Computed values

SiC (P63mc), Mo on Si's site at the Si core of the Frank partial of vacancy type, 4H polytype, Burgers vector 1/4[0001], line along ⟨11-20⟩, fault plane (0001), lowest core structure found, one defect per 12.3 Å of line; DFT-r2SCAN (remark: not checked against measurements); charge transition level ε(+1/0) at the dislocation core, relative to the bulk VBM: 0.96 eV; bulk defect level (+2/+1) above Ev: 0.33 eV; bulk defect level (+1/0) above Ev: 0.88 eV